r2SCAN+U run on RbFeTeO6 in P312 finished: in-plane (ab) electron effective mass = 2.2 m0, electron effective mass along c = 12 m0
r2SCAN+U run on NiFe2V3(PO4)6 in P1 finished: me* at 16° from c = 28 m0, conduction-band effective mass 12° off the bc-plane normal = 33 m0, electron effective mass m* along a direction tilted 16° from the reciprocal axis b* = 39 m0
r2SCAN+U run on CaV2(PO4)3 in C2 finished: effective mass of electrons along the crystallographic a axis = 12 m0, b-axis electron effective mass = 31 m0
r2SCAN+rVV10 run on Bi3Te4O10Cl5 in C2/m finished: b-axis electron effective mass = 0.28 m0, electron effective mass at 2° from the a axis = 1.2 m0, effective electron mass at 2° to the ab-plane normal = 7.7 m0
r2SCAN+rVV10 run on Rb2DyTmSe4 in P2/m finished: b-axis electron effective mass = 0.46 m0, electron effective mass at 2° from the a axis = 0.47 m0, effective electron mass at 2° to the ab-plane normal = 0.68 m0
r2SCAN+rVV10 run on C10H4O9Sr2 in C2/c finished: electron effective mass along c = 1.6 m0
r2SCAN run on Cs3TiOF5 in I4mm finished: in-plane (ab) electron effective mass = 10 m0
r2SCAN+rVV10 run on C14H14ClNO5 in P2_1 finished: b-axis electron effective mass = 6.2 m0
r2SCAN+U run on InAlVF6 in P312 finished: in-plane (ab) electron effective mass = 0.77 m0, electron effective mass along c = 1.6 m0
r2SCAN+rVV10 run on P2S3 in Pmn21 finished: electron effective mass along c = 0.95 m0, effective mass of electrons along the crystallographic a axis = 1.7 m0, b-axis electron effective mass = 2.3 m0
r2SCAN+rVV10 run on CaBi2Te4 in R-3m finished: in-plane (ab) electron effective mass = 0.17 m0, electron effective mass along c = 0.93 m0
r2SCAN+rVV10 run on CsAu3Se2 in P-3m1 finished: in-plane (ab) electron effective mass = 0.35 m0, electron effective mass along c = 0.33 m0
r2SCAN+rVV10 run on HgPuI3 in P-1 finished: effective mass of electrons along the crystallographic a axis = 8.2 m0
r2SCAN run on FeAl2Se4 in I-4 finished: in-plane (ab) electron effective mass = 7.4 m0, electron effective mass along c = 3.2 m0
r2SCAN+rVV10 run on RbBaNbSe4 in P2_1/m finished: b-axis electron effective mass = 0.72 m0, me* at 18° from c = 2.0 m0, conduction-band effective mass 18° off the bc-plane normal = 3.4 m0
r2SCAN+rVV10 run on Cs4Sr3Br10 in I4/mmm finished: in-plane (ab) electron effective mass = 0.38 m0, electron effective mass along c = 0.42 m0